Calculated properties

With r2SCAN+rVV10, we obtain for ZrO₂ in the polar orthorhombic Pca2_1 structure with Y replacing 6.25% of the cations and O vacancies on 1.56% (compensating) and 3.12% (uncompensated) of the O sites (stress-free, one quasi-random Zr30Y2O61 cell) (remark: not checked against measurements) an arithmetic mean of the Voigt and Reuss bulk moduli of 199 GPa and a Hill shear modulus, GH of 97 GPa.